Simulation summary

Crystal & Symmetry & Case & Method & N↑ − N↓ in the atom's Voronoi cell [electrons] \\
\hline
diamond cubic Si & Fd-3m & Au on Si's site next to interstitial H, charge -1, spin 1/2, about C1 symmetry, nucleus: Si with 4 Si at 2.36 to 2.37 Å, 3.81 Å from the atom with the most spin & DD-PBE0 on HSE06 geometries & 0.034 \\
4H-carborundum & No. 186 & Ni$_{i}$, 4H polytype, charge +1, spin 1/2, about Cs symmetry, nucleus: Ni with 4 C at 1.90 to 2.07 Å and 6 Si at 2.22 to 2.37 Å, part of the defect and with the most spin & PBEsol on HSE06 geometries & 0.294 \\